Compound, Symmetry, Functional, Result
ZrCu4Cd, F-43m, r2SCAN meta-GGA, D_calc 8.86 g/cm^3; formation energy ΔE_cp relative to the most competing phases -31 meV per atom; cohesion energy 3.89 eV atom⁻¹; density of states at the Fermi level 0.15 per eV per atom
NbMoCo2Si2, Pmn2_1, r2SCAN meta-GGA, D_calc 7.86 g/cm^3; formation energy ΔE_cp relative to the most competing phases 5 meV per atom; cohesion energy 5.69 eV atom⁻¹; density of states at the Fermi level 0.50 per eV per atom
Ni15AlO16, P4/mmm, r2SCAN+U, D_calc 6.60 g/cm^3
Ruddlesden-Popper Sr3Fe2O7, -, r2SCAN+U, D_calc 5.41 g/cm^3; density of states at the Fermi level 0.093 per eV per atom
CsAuO2, Cmcm, r2SCAN meta-GGA, D_calc 6.09 g/cm^3; cohesion energy 3.34 eV atom⁻¹
La4Sn3, I-43d, r2SCAN meta-GGA, D_calc 6.34 g/cm^3; formation energy ΔE_cp relative to the most competing phases -24 meV per atom; cohesion energy 4.57 eV atom⁻¹; density of states at the Fermi level 0.05 per eV per atom
GdTiNbO6, P21/c, r2SCAN meta-GGA, D_calc 6.07 g/cm^3; formation energy ΔE_cp relative to the most competing phases 7 meV per atom; cohesion energy 6.95 eV atom⁻¹
BaLa11, P-3m1, DFT (PBEsol), D_calc 6.57 g/cm^3; formation energy ΔE_cp relative to the most competing phases 27 meV per atom; density of states at the Fermi level 1.36 per eV per atom
Au7Al16As, Fm-3m, r2SCAN meta-GGA, D_calc 7.16 g/cm^3; formation energy ΔE_cp relative to the most competing phases 45 meV per atom; cohesion energy 3.94 eV atom⁻¹; density of states at the Fermi level 0.22 per eV per atom
Zn3TeSe2, Cc, r2SCAN+rVV10, D_calc 5.50 g/cm^3; formation energy ΔE_cp relative to the most competing phases 14 meV per atom; cohesion energy 2.88 eV atom⁻¹
sulvanite-type Cu3NbTe4, -, r2SCAN meta-GGA, D_calc 6.23 g/cm^3; cohesion energy 3.76 eV atom⁻¹
Ti2Ir2Au2Al, I4/mmm, r2SCAN meta-GGA, D_calc 13.85 g/cm^3; formation energy ΔE_cp relative to the most competing phases 55 meV per atom; cohesion energy 5.64 eV atom⁻¹; density of states at the Fermi level 0.44 per eV per atom
Bi6O8Te, R-3, r2SCAN meta-GGA, D_calc 7.75 g/cm^3; formation energy ΔE_cp relative to the most competing phases 30 meV per atom; cohesion energy 3.72 eV atom⁻¹
AgTi3Se6, P-31m, HSEsol, D_calc 5.59 g/cm^3; formation energy ΔE_cp relative to the most competing phases 27 meV per atom
HfVOs, Imma, r2SCAN meta-GGA, D_calc 14.35 g/cm^3; formation energy ΔE_cp relative to the most competing phases 31 meV per atom; cohesion energy 6.92 eV atom⁻¹; density of states at the Fermi level 0.82 per eV per atom
Cu5AuGe5BO18, P1, r2SCAN+U, D_calc 3.98 g/cm^3